Calculated properties

According to DFT (r2SCAN), tetragonal NdRh2P2 (P4/nmm) has a density of 8.30 g/cm³, an energy above competing phases of 6 meV/atom and a states at Fermi level of 0.46 per eV per atom.
According to r2SCAN+U, at the ground state's structure, Ca<sub>2</sub>AlO<sub>3</sub>Cl (#129) has an estimated depth of Eu²⁺'s 5d level below the conduction band of 0.44 eV.
At the hybrid DFT (HSE06) level, Sr<sub>5</sub>Ga<sub>6</sub>O<sub>14</sub> (#36) shows a theoretical least direct gap of 4.73 eV, a theoretical band gap with spin-orbit coupling of 4.73 eV, a density of 4.83 g/cm³ and an energy above competing phases of 9 meV/atom.
At the DFT (r2SCAN) level, ZrTi<sub>2</sub>Al (#38) shows a formation energy of -0.25 eV/atom.
According to r2SCAN+rVV10, the NiGa<sub>3</sub>(NO<sub>2</sub>)<sub>4</sub>(NO<sub>3</sub>)<sub>16</sub>(100) surface (#1) (remark: may be polar) has a surface energy of 0.28 J/m2.
At the r2SCAN+rVV10 level, ZrTaC2 (I41/amd) shows a formation energy of -0.90 eV/atom.
According to DFT (r2SCAN), Ba<sub>2</sub>NF (#166) has a bulk modulus of 52 GPa.
According to hybrid DFT (HSE06), Mg<sub>18</sub>Zn<sub>8</sub>TiO<sub>27</sub> (#166) has a theoretical band gap of 0.56 eV.
According to DFT (r2SCAN), the (11-20) surface of Hf3Cu4Si2 (P-62m) has a surface energy of 2.25 J/m2.
According to r2SCAN+rVV10, the (110) surface of Mg2InSbN4 (Pmn21) has a surface energy of 1.59 J/m2.
At the r2SCAN+rVV10 level, SiBr<sub>3</sub>F (#62) shows a depth of the self-trapped electron's level of 2.70 eV, an electron self-trapping energy of 1.01 eV and a self-trapping energy of an electron on a metal or metalloid of 1.01 eV.
According to DFT (r2SCAN), aluminum monosulfide (#58) has a volume of 23.2 Å³/atom.